{"compound": "tetragonal TiAuCu2", "space_group": "P4/mmm", "system": "(110) slab, 6.7 Å thick", "method": "PBEsol", "mean distance to the nearest neighbour [Å]": 2.599, "distance between the film's outermost nuclei [Å]": 4.442, "shortest distance between two atoms [Å]": 2.571}
{"compound": "cubic KIn2Ga", "space_group": "F-43m", "method": "TPSS", "energy of formation [eV/atom]": 0.05}
{"compound": "trigonal ordered In0.75Ga0.25Se", "space_group": "P3m1", "system": "Hg substituting for Ga (Hg(Ga)), 1 out of 4", "method": "PBE+D3(BJ)", "remark": "doubtful: the moment doesn't fit the electron count, so bands are partly filled on this k-mesh", "net spin moment of the cell [μB]": 0.555, "largest spin moment on one atom [μB]": 0.033}
{"compound": "monoclinic In2AlPAs2", "space_group": "Cm", "method": "PBE", "hole mass (harmonic mean over directions) [m_e]": 0.083, "shear modulus (Hill average) [GPa]": 31.88, "Young's modulus (Hill average) [GPa]": 80.79, "Poisson's ratio (Hill average)": 0.267, "Vickers hardness (empirical estimate) [GPa]": 4.814}
{"compound": "bcc iron", "space_group": "Im-3m", "system": "(111) slab, 12.2 Å thick", "method": "LDA (VWN)", "remark": "doubtful: it includes the strain energy of another functional's geometry", "surface energy [J/m2]": 3.47, "observed": "Fe (Im-3m): mean surface energy = 1.95 J/m² (in ultra high vacuum or helium)"}
{"compound": "rhombohedral AgAl", "space_group": "R-3m", "system": "(11-20) slab, 8.9 Å thick", "method": "PET-OMat-S (machine-learned potential)", "surface energy [J/m2]": 0.83}
{"compound": "hexagonal tantalum phosphide (TaP)", "space_group": "P-6m2", "system": "(11-20) slab, 11.5 Å thick", "method": "PET-OMAD-S (machine-learned potential)", "surface energy [J/m2]": 2.59}
{"compound": "monoclinic magnesium metastannate (MgSnO3)", "space_group": "Cm", "method": "MACE-MPA-0 (machine-learned potential)", "volume [Å³/atom]": 11.6}
{"compound": "orthorhombic Ga2Al3P2As3", "space_group": "Imm2", "system": "(100) slab, 8.0 Å thick", "method": "r2SCAN", "computed band gap [eV]": 1.54}
{"compound": "trigonal zinc silicon nitride (ZnSiN2)", "space_group": "P3m1", "method": "HSEsol", "computed smallest direct gap [eV]": 2.059}
{"compound": "InTe", "space_group": "I4/mcm", "system": "(101) surface, 10.8 Å film", "method": "PBEsol", "mean distance to the nearest neighbour [Å]": 2.884, "distance between the film's outermost nuclei [Å]": 8.999, "shortest distance between two atoms [Å]": 2.675}
{"compound": "monoclinic Al3PAsSb", "space_group": "Cm", "method": "LDA", "computed smallest direct gap [eV]": 0.806}